Calculated properties

Q: What does r²SCAN give for substitutional Ge on the B site (Ge$_{\mathrm{B}}$) (site 2 of 2) in monoclinic LuCa$_4$B$_3$O$_{10}$ (space group No. 8) (substitution level 1/6)?
A: The a is 8.122 angstrom, the unit cell dimension b is 15.98 angstrom, the unit cell dimension c is 3.529 angstrom, the mean distance between the dopant and its 3 nearest neighbours is 1.763 angstrom and the relative variation of the volume per atom is 2.863 %.

Task: estimate the HISS result for the (001) surface of CoTeO3 (space group Pnma) (10.5 Å film) (remark: not the ground state).
Answer: computed VBM–CBM gap 4.8 eV